PET-OMat-S (machine-learned potential) gives YbZn₂Sb₂ (P-3m1) (remark: doubtful: it relaxed to a cell whose proportions differ from the given one's by over 8%) a ΔHf of -0.34 eV per atom.

DFT (PBE) gives NaScW₂O₈ (I-4) a ΔHf of -2.40 eV per atom.

PET-OMat-S (machine-learned potential) predicts that awaruite (Ni₃Fe) has a ΔHf of -0.09 eV per atom.

PW91 predicts that Lu₂CuGa₈ (P4/mmm) has a ΔHf of -0.35 eV per atom.

SevenNet-0 (machine-learned potential) predicts that ordered PbS₀.₅Se₀.₅ (P4/nmm) (remark: doubtful: it includes the strain energy of another functional's geometry) has a ΔHf of -0.55 eV per atom.

PBE+D3(BJ) gives In3GaTe4 (Pm) a ΔHf of -0.27 eV per atom.

MACE-MPA-0+D3(BJ) (machine-learned potential) predicts that Bi4O3S3 (C2) has a ΔHf of -0.89 eV per atom.

MACE-MPA-0 (machine-learned potential) predicts that Ti₄In₂SiO (P-3m1) has a ΔHf of -0.79 eV per atom.

rSCAN predicts that ordered In₀.₅Ga₀.₅Se (Pmn2₁) (remark: doubtful: it includes the strain energy of another functional's geometry) has a ΔHf of -0.59 eV per atom.

DFT (PBEsol) predicts that InGa₃Al₂P₆ (Cm) has a ΔHf of -0.41 eV per atom.

In the lab, Na2S2 (P-62m) shows a formation enthalpy of -94.9 kcal/mol (298 K). DFT (r2SCAN) gives NaS (Pm-3m) (remark: doubtful: it includes the strain energy of another functional's geometry) a ΔHf of -0.60 eV per atom.

MACE-MPA-0 (machine-learned potential) gives ordered Ga₀.₆₂₅Al₀.₃₇₅P₀.₅As₀.₅ (R3m) a ΔHf of -0.45 eV per atom.